Simulation summary

Q: What does PET-MAD-S 1.6 (machine-learned potential) give for KSrN [P4$_2$/mmc] (remark: doubtful: the cell is unstable against strain in DFT)?
A: The elastic tensor component C$_{11}$ is 87.60 GPa, the elastic tensor component C$_{12}$ is 41.02 GPa, the elastic tensor component C$_{13}$ is 0.34 GPa, the elastic tensor component C$_{33}$ is 52.14 GPa and the elastic tensor component C$_{44}$ is -38.84 GPa.